Simulation summary

Compound	Symmetry	Case	Theory	Result
monoclinic Y2Ca2O5	C2/m	-	r²SCAN	net magnetic moment 0.0 μB per atom
monoclinic C12H8N4S2	P2_1/c	-	HSE06+D3	volume 11 Å³ per atom
trigonal Ga2Ag3P3	P3	-	r2SCAN+rVV10	volume 19 Å³ per atom
tetragonal ZnBaO	P4/nmm	no spin	r²SCAN	density 6.27 g/cm³; cohesive energy 3.94 eV/atom; states at Fermi level 0.091 per eV per atom
tetragonal SnGa2CdP4	I-4	-	HSE06	calculated least direct gap 1.47 eV
Pd3InSi4	C2/m	-	r²SCAN	volume 17 Å³ per atom
monoclinic Ca3S4	P2/m	no spin	r2SCAN+rVV10	calculated band gap 2.1 eV
orthorhombic Pd5CoGe2Si	Amm2	-	r²SCAN	shear modulus 48 GPa; Young's modulus 131 GPa